a mean-field microkinetic model on r²SCAN+rVV10//rev-vdW-DF2 (worse than guessing on published processes) run on thermal ALD of CuAl2 on Al-terminated θ-CuAl2(001) from Cu(hfac)(vtms), then AlH(CH3)2, doses: 10 Pa for 2 s then 100 Pa for 10 s, with 5 s purges, hfac: hexafluoroacetylacetonate, vtms: vinyltrimethylsilane, SiC5H12 (remark: this model missed its lab check; the model has no sink for the precursor's carbon, so any that stays limits growth; saturation is unsure, as dense layers rebuild the surface; the cycles deposit an excess of the co-reactant's metal, with solid Al2O3 favoured; the co-reactant alone keeps depositing its own metal) finished: net Cu loading per cycle at T = 200 °C = 0.068 atoms/nm², net Al loading per cycle at T = 300 °C = 900000 atoms/nm², net Cu loading per cycle at T = 300 °C = 0.096 atoms/nm²
a mean-field microkinetic model on rev-vdW-DF2 (worse than guessing on published processes) run on thermal ALD of Cu from [Cu(MeNC(Me)NMe)]2 and CH3CH2OH (precursor first) on Cu(111), doses: 10 Pa for 2 s then 100 Pa for 10 s, with 5 s purges, Me-amd: N,N'-dimethylacetamidinate (remark: this model missed its lab check; the precursor already loosens a ligand as it lands; the model has no sink for the precursor's carbon, so any that stays limits growth; self-limited growth) finished: net Cu loading per cycle at T = 100 °C = 3.2 atoms/nm²